Calculated properties

crystal, space group, case, functional, remark, isotropic ⁷³Ge hyperfine coupling a [MHz], axial ⁷³Ge hyperfine coupling b (A∥ = a + 2b) [MHz]
germanium, -, "Mn_i, at the measured lattice, charge +2, spin 5/2, about Td symmetry, nucleus: Ge with 4 Ge at 2.45 to 2.53 Å and 1 Mn at 2.88 Å, 2.88 Å from the atom with the most spin, mean of 6 alike", hybrid DFT (HSE06), the isotropic part lacks core polarization, -2.37, -0.43
zinc-blende Si0.5Ge0.5, -, "Zn_Si, an ordered alloy, charge 0, spin 1, about C3v symmetry, nucleus: Ge with 3 Si at 2.37 to 2.40 Å and 1 Zn at 2.46 Å, with the most spin, mean of 3 alike", hybrid DFT (HSE06), probably depends on the cell's size; the isotropic part lacks core polarization, -11.4, -4.84
alpha-quartz GeO2, P3121, "Y on Ge's site next to interstitial H, charge +1, spin 1/2, about C1 symmetry, nucleus: Ge with 4 O at 1.72 to 1.79 Å, 1.79 Å from the atom with the most spin", DD-PBE0 on HSE06 geometries, "a lower, rearranged state exists; the isotropic part lacks core polarization", 25.3, 0.55